{"formula": "orthorhombic magnesium germanium nitride", "sg": "Pna2_1, no. 33", "xc": "DFT-HSE06", "E_form [eV/atom]": -0.63}
{"formula": "niobium digermanide", "sg": "P6_222, no. 180", "experiment": "formation enthalpy = -87.1 kJ/mol (hexagonal, 298 K, derived from disproportionation temperature and thermodynamic data)", "xc": "DFT-r2SCAN", "E_form [eV/atom]": -0.33}
{"formula": "LaIr2Ge2", "sg": "P4/nmm, no. 129", "xc": "DFT-r2SCAN", "E_form [eV/atom]": -0.87}
{"formula": "BaPdIn2", "sg": "Cmcm, no. 63", "xc": "r2SCAN+rVV10", "E_form [eV/atom]": -0.69}
{"formula": "K2Nb5O9", "sg": "P4/mmm, no. 123", "xc": "DFT-r2SCAN", "E_form [eV/atom]": -2.56}
{"formula": "MgZnO2", "sg": "P3m1, no. 156", "xc": "B3LYP", "E_form [eV/atom]": -2.33}
{"formula": "BaRh2", "sg": "Fd-3m", "xc": "r2SCAN+rVV10", "E_form [eV/atom]": -0.16}
{"formula": "Ti3InC2", "sg": "P6_3/mmc, no. 194", "xc": "DFT-r2SCAN", "E_form [eV/atom]": -0.89}
{"formula": "Zr2BS", "sg": "R-3m, no. 166", "xc": "DFT-r2SCAN", "E_form [eV/atom]": -1.36}
{"formula": "AuGe2", "sg": "Pnnm", "xc": "DFT-r2SCAN", "E_form [eV/atom]": 0.08}
{"formula": "LaAuSb2", "sg": "P4/nmm, no. 129", "xc": "r2SCAN+rVV10", "E_form [eV/atom]": -0.87}
{"formula": "Ag2CdGeTe2Se2", "sg": "C2, no. 5", "xc": "DFT-r2SCAN", "E_form [eV/atom]": -0.28}